DFT results

At the PBEsol level, ZnAl6SnN8 (space group P-42m) (remark: doubtful) shows a hole conductivity effective mass (directional harmonic mean) of 1.089 m0.